Task: estimate the PET-OMAD-S (machine-learned potential) result for 4H-SiC (P63mc).
Answer: relative energy E_rel (reference: R3m structure) 1.06 meV per atom